Compound  Symmetry  Method  Theoretical E_g^dir [eV]
AgAsInO5  P-1  r2SCAN+rVV10  0.94